{"compound": "titanium nitride", "space_group": "Fm-3m, #225", "system": "interstitial phosphorus diffusion, at rest P takes a site of N and pushes that atom out", "method": "PBEsol + harmonic transition-state theory on rescaled r²SCAN geometries and vibrations", "remark": "not checked against measurements; the small cell strains the interstitial, raising its energy; the small cell strains the saddle, raising its energy; a lower path may have been missed; most of the impurity would be trapped at vacancies, so a measured diffusivity would be lower", "log10 of the diffusivity in m²/s (100 °C)": -29.7, "log10 of the diffusivity in m²/s (400 °C)": -19.4, "log10 of the diffusivity in m²/s (800 °C)": -14.8, "activation energy of diffusion (Arrhenius slope at 400 °C) [eV]": 1.69, "log10 of the diffusion prefactor D0 in m²/s (400 °C)": -6.8}
{"compound": "hafnium diboride", "space_group": "P6/mmm, #191", "system": "interstitial oxygen diffusion, in the fastest direction, along [001]", "method": "r²SCAN + harmonic transition-state theory", "remark": "not checked against measurements; most of the impurity would be trapped at vacancies, so a measured diffusivity would be lower", "log10 of the diffusivity in m²/s (100 °C)": -19.9, "log10 of the diffusivity in m²/s (400 °C)": -13.6, "log10 of the diffusivity in m²/s (800 °C)": -10.7, "activation energy of diffusion (Arrhenius slope at 400 °C) [eV]": 1.04, "log10 of the diffusion prefactor D0 in m²/s (400 °C)": -5.8}
{"compound": "iridium monosilicide", "space_group": "Pnma, #62", "system": "interstitial iodine diffusion, at rest I takes a site of Si and pushes that atom out, in the slowest direction, along [100]", "method": "PBEsol + harmonic transition-state theory on rescaled r²SCAN geometries and vibrations", "remark": "not checked against measurements; the lowest interstitial has a host atom off its site, which may take a high barrier to reach; the small cell strains the interstitial, raising its energy; the small cell strains the saddle, raising its energy; one saddle of the network is mostly a move of host atoms, with an assumed prefactor; a lower path may have been missed; most of the impurity would be trapped at vacancies, so a measured diffusivity would be lower; reaching this path from the most stable site may cost more", "log10 of the diffusivity in m²/s (100 °C)": -43.9, "log10 of the diffusivity in m²/s (400 °C)": -27.4, "log10 of the diffusivity in m²/s (800 °C)": -19.7, "activation energy of diffusion (Arrhenius slope at 400 °C) [eV]": 2.74, "log10 of the diffusion prefactor D0 in m²/s (400 °C)": -6.8}
{"compound": "ZrSi2", "space_group": "Cmcm", "system": "Cl migration by the interstitial mechanism, at rest Cl takes a site of Si and pushes that atom out, in the fastest direction, along [100]", "method": "r²SCAN+rVV10 + harmonic transition-state theory on rescaled r²SCAN geometries and vibrations", "remark": "not checked against measurements; one saddle of the network is mostly a move of host atoms, with an assumed prefactor; most of the impurity would be trapped at vacancies, so a measured diffusivity would be lower; reaching this path from the most stable site may cost more", "log10 of the diffusivity in m²/s (100 °C)": -22.9, "log10 of the diffusivity in m²/s (400 °C)": -15.8, "log10 of the diffusivity in m²/s (800 °C)": -12.6, "activation energy of diffusion (Arrhenius slope at 400 °C) [eV]": 1.17, "log10 of the diffusion prefactor D0 in m²/s (400 °C)": -7.1}